Computed values

We ran HISS on interstitial-type H defect near the boundary of non-crystalline Al$_{2}$O$_{3}$ on non-crystalline Si$_{3}$N$_{4}$ (on the a-Si$_{3}$N$_{4}$ side, 3.8 Å from interface 2, bonds: 1 N at charge +1, 1 Si at charge -1) (remark: one site in one model; its rebonding leaves an atom further out short of a bond; the H stays a proton, with its electrons on the stack's own atoms; not converged with the cell's size; its depth differs with its charge; the same calculation in HSE06 missed its lab check) and found that its U_eff (q = 0) is -2.44 eV.